Calculated properties

crystal	symmetry	system	method	remark	result
hexagonal CaNi2Si	P63/mmc	-	PBEsol	-	DOS near E_F (about ±0.2 eV) 0.560 states/eV per atom
trigonal Sc2AgGa3	P3m1	-	HSE06	-	DOS near E_F (about ±0.2 eV) 0.207 states/eV per atom
cubic Zr3GaC	Pm-3m	-	r²SCAN	-	DOS near E_F (about ±0.2 eV) 0.432 states/eV per atom; polarization-averaged intraband plasma energy 3.441 eV; ρ × λ (directional average) 18.44 10⁻¹⁶ Ω m²
V2Mo3	R-3m	-	WC	-	DOS near E_F (about ±0.2 eV) 0.617 states/eV per atom
tetragonal ordered MnIn0.5Ga0.5	P4/mmm	-	rev-vdW-DF2	-	DOS near E_F (about ±0.2 eV) 0.477 states/eV per atom; average band velocity magnitude at E_F 3.969 10⁵ m/s; spin polarisation in the vicinity of the Fermi level -23.79 %; highest spin magnetic moment among all atomic sites 2.517 μ_B
AlB2-type magnesium diboride	-	-1.5% [11-20] uniaxial strain	PBEsol	-	DOS near E_F (about ±0.2 eV) 0.230 states/eV per atom; average band velocity magnitude at E_F 8.486 10⁵ m/s; energy difference ΔE with respect to the unstrained lattice 2.630 meV per atom; uniaxial tensile stress (negative in compression) -6.194 GPa
rhombohedral NiB4	R-3m	under biaxial strain of +1% in the (0001) plane	HSE06	-	DOS near E_F (about ±0.2 eV) 0.108 states/eV per atom; energy difference ΔE with respect to the unstrained lattice 1.831 meV per atom; avg. in-plane stress (+ = tension) 4.202 GPa
NiAs-type ScTe	P63/mmc	+2% uniaxial strain along [1-100]	LAK	-	DOS near E_F (about ±0.2 eV) 0.777 states/eV per atom
tetragonal Mg4RhNi	I422	-	AM05	doubtful	DOS near E_F (about ±0.2 eV) 0.459 states/eV per atom
monoclinic ZrSnSe2Te2	P2/m	-	revTPSS	-	DOS near E_F (about ±0.2 eV) 0.340 states/eV per atom
cubic TaMoCo4	F-43m	cell parameters taken from HfMoCo4	MS-PBEl	-	DOS near E_F (about ±0.2 eV) 1.065 states/eV per atom; spin polarisation in the vicinity of the Fermi level -9.67 %; highest spin magnetic moment among all atomic sites 1.432 μ_B
orthorhombic NbRuIrCo	Pmmm	under biaxial strain of -1.6% in the (001) plane	r²SCAN	-	DOS near E_F (about ±0.2 eV) 0.786 states/eV per atom; average band velocity magnitude at E_F 4.226 10⁵ m/s; energy difference ΔE with respect to the unstrained lattice 10.71 meV per atom; avg. in-plane stress (+ = tension) -7.901 GPa
tetragonal Ta2Al	I4/mmm	-	PBEsol	-	DOS near E_F (about ±0.2 eV) 0.972 states/eV per atom; average band velocity magnitude at E_F 3.003 10⁵ m/s
η-AuSn4	Ccce	+0.8% biaxial strain in the (010) plane	r²SCAN+SOC	-	DOS near E_F (about ±0.2 eV) 0.417 states/eV per atom; energy difference ΔE with respect to the unstrained lattice 0.824 meV per atom; avg. in-plane stress (+ = tension) 0.545 GPa
orthorhombic Hf2ZnN	Cmcm	-	mBEEF	-	DOS near E_F (about ±0.2 eV) 0.395 states/eV per atom
Cu3Au-type ZrPt3	-	-	HSE06	-	DOS near E_F (about ±0.2 eV) 0.103 states/eV per atom